Calculated properties

At the HSE06-D3(BJ)//r2SCAN+rVV10 with a CCSD(T) cluster correction level, the etch step (*O)3Si(NH2) + HF(g) + NH3(g) → (*O)2SiF(NH2) + *OH + NH3(g) (HF breaking the Si-O back bond, with NH3 as the proton's relay) on α-cristobalite SiO2(101) with 4.9 NH2 per nm² (A_cell = 1.63 nm²) (remark: r2SCAN+rVV10 missed its lab check on barriers; the surface is metastable, as it has a lower form) shows an activation energy from the adsorbed state of 1.04 eV, a relative TS energy (separated reactants = 0) of -0.04 eV and an energy barrier for the reverse reaction, starting from an intermediate of 0.16 eV.
At the HSE06-D3(BJ)//r2SCAN+rVV10 with a ωB97M-V cluster correction level, the reaction AsH2* + H* → AsH* + H2(g) (elimination from an adsorbed fragment; the group's H leaves with the other site's H, and its As atom bonds to that site) at the two atoms of one dimer (Si-AsH2 and Si-H) on otherwise H-covered Si(001) with a (2×1) reconstruction (in-plane supercell area 2.36 nm²) (remark: not checked against measurements; a structure isn't fully relaxed) shows a reaction barrier of 2.53 eV and a reverse activation energy from the adsorbed products of 1.53 eV.